First-principles data

Within r2SCAN meta-GGA, Zr3CSbN [P-3m1] is found to have an unscreened free-electron (Drude) plasma energy of 4.36 eV, a lowest principal unscreened plasma frequency of 3.85 eV, a lowest bulk plasmon energy of 18.11 eV, a −ε_1/ε_2 at 633 nm of 0.45, a percentage of solar radiation absorbed by an opaque slab of 37 % and a light transmittance τ_v of a 10 nm layer of 29 %.